compound  space group  system  theory  remark  result
cadmium cyanamide  R-3m, no. 166  (11-20)-oriented surface, film thickness 12.3 Å  sX-LDA  -  calculated band gap 2.88 eV
Zn2HgS3  P1, no. 1  -  PET-MAD-S 1.6+D3(BJ) (machine-learned potential)  -  elastic Debye temperature 272.3 K
Ba2SnBiO6  Fm-3m, no. 225  As_Sn, 1-in-4 replacement  DFT-HSE06  -  density of states within about 0.4 eV of the Fermi level 0.063 states/eV per atom
Ba3Ge2Si2  Immm, no. 71  neutral V_Si, 35-atom supercell  DFT-HSE06  -  density of states within about 0.4 eV of the Fermi level 0.339 states/eV per atom
Sn4TeS7  P3m1  -  r2SCAN+D3(BJ)  -  formation energy -0.52 eV/atom
Cu3In  P63/mmc, no. 194  (0001)-oriented surface, film thickness 6.4 Å  DFT-r2SCAN  -  work function 4.54 eV
La2WN4  Fddd, no. 70  -  DFT-PBEsol  -  hole mass (harmonic mean over directions) 1.284 m_e; shear modulus (Hill average) 35.92 GPa; Young's modulus (Hill average) 98.08 GPa; Poisson's ratio (Hill average) 0.365; longitudinal speed of sound in a polycrystal 4.784 km/s
ZrPt6Ag  P4/mmm  -  WC  -  density of states within about 0.4 eV of the Fermi level 0.788 states/eV per atom
Hf2VS3Se3  P1, no. 1  neutral S_Hf (next to 4 S and 2 Se), 36-atom supercell  r2SCAN+D3(BJ)  -  density of states within about 0.4 eV of the Fermi level 0.250 states/eV per atom; spin polarisation near the Fermi level 72.73 %; net spin moment of the cell 4.029 μB; largest spin moment on one atom 1.427 μB
Ag2HgSiSe2Te2  C2, no. 5  -  DFT-r2SCAN  -  calculated widest gap near the Fermi level 0.435 eV; calculated gap between filled and empty levels 0.435 eV
ZrGe2O6  -  (10-11)-oriented slab, ca. 12 Å thick, in the ordered crystal's own setting, outermost O sites occupied by Se  DFT-PBEsol  -  ionization potential 6.10 eV
lead iron tantalate  I4/m, no. 87  (100)-oriented surface, film thickness 11.2 Å  DFT-HSE06  not the ground state  electron affinity 3.60 eV